First-principles data

We ran r²SCAN+rVV10 on the reaction [C4H9O3P]H* + MoOCl4 → [C4H9O3P]MoOCl3* + HCl at a full inhibitor layer of butylphosphonic acid (bound by BuPO3H2 → PC4H10O3* + ½ H2; 5.9 per nm²) on bare molybdenum(110) (in-plane cell area 1.54 nm²) (remark: not checked against measurements; from a constrained structure, not a true saddle; its electronic state is in doubt) and found that its E_TS relative to the separated reactants is 3.23 eV. When the reaction Ru(tmm)(CO)3 → Ru(tmm)(CO)2* + CO (Ru(tmm)(CO)3 = tricarbonyl(trimethylenemethane)ruthenium) at a full inhibitor layer of pivalic acid (bound by tBuCOOH + OH* → C5H9O2* + H2O; 2.8 per nm²) on amorphous SiO2 with 4.1 OH/nm² (in-plane cell area 1.45 nm²) is calculated with r²SCAN+rVV10 (remark: not checked against measurements; one patch of a glass that a learned potential made; the slab has a lower form), the E_TS relative to the separated reactants is 1.99 eV, the activation energy from the adsorbed state is 2.62 eV, the transition-state energy difference between the inhibited and uninhibited surfaces (inhibited − uninhibited, each at its best site) is 0.95 eV, the reaction energy to the adsorbed products, relative to the separated reactants is 1.75 eV and the ΔE, separated reactants → separated products is 1.69 eV. We ran rev-vdW-DF2//r²SCAN+rVV10 on the reaction [C2H5S]* + MoCl5 → Cl* + [C2H5S]MoCl4 at a full inhibitor layer of ethanethiol (bound by EtSH + OH* → C2H5S* + H2O; 4.5 per nm²), less one molecule per cell, on amorphous Al2O3 with 7.2 OH/nm² (in-plane cell area 1.11 nm²) (remark: not checked against measurements; from a constrained structure, not a true saddle; one patch of a glass that a learned potential made; the slab has a lower form) and found that its E_TS relative to the separated reactants is -0.49 eV and its activation energy from the adsorbed state is 0.80 eV. When the reaction N-H* + HfI4 → N-HfI3* + HI at a full inhibitor layer of acetic acid (bound by AcOH + NH2* → C2H3O2* + NH3; 4.3 per nm²), less one molecule per cell, on a-Si3N4 with an areal density of 4.3 per nm² for NH2 and 4.3 per nm² for NH (in-plane cell area 1.16 nm²) is calculated with HSE06-D3(BJ)//r²SCAN+rVV10 (remark: not checked against measurements; its edge-sharing tetrahedra may be unusually reactive; one patch of a glass that a learned potential made; the slab has a lower form), the E_TS relative to the separated reactants is -0.49 eV, the activation energy from the adsorbed state is 1.75 eV, the transition-state energy difference between the inhibited and uninhibited surfaces (inhibited − uninhibited, each at its best site) is 1.32 eV and the ΔE, separated reactants → separated products is -0.89 eV.